Simulation summary

CaMn2P2 (P21/m) / DFT (PBEsol) (remark: doubtful) / net spin moment 0.1 μB/atom
AuGa2La3 (P4/mmm), biaxially strained by -0.75% in the (001) plane / DFT (r2SCAN) / computed bandgap energy 0.0 eV
Co2LaMn2P4Y (C222) / OFR2 / near-Fermi-level density of states (DOS, window half-width ≈ 0.2 eV) 0.443 states/eV per atom
Rb2LiBi (Cmcm) / DFT-LDA / computed bandgap energy 0.3 eV
ordered Mg0.25Zn0.25Cd0.5Te (Cm), biaxially strained by -3% in the (010) plane / hybrid DFT (HSE06) / computed bandgap energy 1.9 eV
Cu2MgS2Se2Si (Fmm2) / RS-DDH / computed smallest direct gap 2.447 eV
HgSbP (Cm), +1.6% uniaxial strain along [010], other dimensions held / r2SCAN+D3(BJ) / avg. NN distance rNN 2.849 Å / smallest first-neighbour distance of mercury 3.409 Å / distance from mercury to the furthest atom in its first coordination sphere 3.766 Å
rock-salt GaN (Fm-3m), -3% biaxial strain in the (111) plane, other dimensions held / hybrid DFT (HSE06) / avg. NN distance rNN 2.063 Å / smallest first-neighbour distance of gallium 2.063 Å / distance from gallium to the furthest atom in its first coordination sphere 2.063 Å
MoScV4 (F-43m) / PET-OMat-S (machine-learned potential) / lowest optical phonon frequency at Γ (imaginary shown as negative) 134.3 cm-1
AgAl2NiRu (I4mm), biaxially strained by +0.75% in the (001) plane / optB86b-vdW / near-Fermi-level density of states (DOS, window half-width ≈ 0.2 eV) 0.408 states/eV per atom / ΔE vs. the undeformed cell 1.051 meV/atom / average of the two in-plane principal stresses (tension taken as positive) 1.683 GPa
Au2ScSn (P4/mmm) / PBEsol+SOC / near-Fermi-level density of states (DOS, window half-width ≈ 0.2 eV) 0.563 states/eV per atom / mean Fermi velocity ⟨vF⟩ 6.269 10⁵ m/s
CaHg2S4Zn (P3m1) / hybrid DFT (HSE06) / computed smallest direct gap 1.386 eV